We ran HSE on interstitial W in wurtzite GaN (P63mc) (net spin 0 μB at charge +4 and 1 μB at charge +3, in a metastable form at charge +3) and found that its (4+/3+) level relative to the valence band maximum is 1.38 eV and its (4+/3+) level's depth below the conduction band minimum is 1.83 eV. We ran DD-r2SCAN on $\mathrm{Li_{Ga}}$ in β-gallia (at the Ga site with 4 O neighbors (average distance 1.84 Å), spin moment 1 μB in the -1 charge state and 0 μB in the -2 charge state, with the -2 charge state in a metastable structure) and found that its (-/2-) level relative to the valence band maximum is 2.62 eV and its (-/2-) level's depth below the conduction band minimum is 2.92 eV. When N on O's site in amorphous In-Ga-Zn oxide (In:Ga:Zn = 2:1:3) (at an O site originally bonded to Ga at 1.87 Å, Zn at 1.97 Å, Zn at 2.02 Å, Zn at 2.20 Å) is calculated with r²SCAN (remark: a learned potential made the glass; not checked against measurements, and a related check on crystals missed; one site in one model), the (+/-) level relative to the valence band maximum is 0.56 eV. We ran DD-RSH-CAM + a hydrogenic model with r2SCAN's band mass on $\mathrm{Ba_{Cu}}$ in cuprite (dicopper oxide) (remark: spin-orbit coupling matters here, and is left out; this method missed its lab check) and found that its (+/0) level relative to the valence band maximum is 2.19 eV and its (+/0) level's depth below the conduction band minimum is 0.15 eV.